[PET-OMAD-S (machine-learned potential)] TaP (I4₁md): volume = 15.4 Å³ per atom